Calculated properties

- Pt3TeSe2S3 [Cm, monoclinic]: r²SCAN+D3(BJ) avg. distance from S to its 3 NNs 2.424 Å, avg. distance from Se to its 3 NNs 2.508 Å
- manganese cobalt sulfide Mn2CoS6 [C2/m, monoclinic]: r²SCAN+rVV10 avg. distance from S to its 3 NNs 2.301 Å
- ZrW2MoSe5S3 [Pm]: r²SCAN+D3(BJ) avg. distance from S to its 3 NNs 2.438 Å, avg. distance from Se to its 3 NNs 2.577 Å
- ordered Mo0.75W0.25SeS [Cm, monoclinic]: r²SCAN+D3(BJ) avg. distance from S to its 3 NNs 2.400 Å, avg. distance from Se to its 3 NNs 2.527 Å
- Hf2PSeS [P1, triclinic]: r²SCAN+D3(BJ) avg. distance from S to its 3 NNs 2.532 Å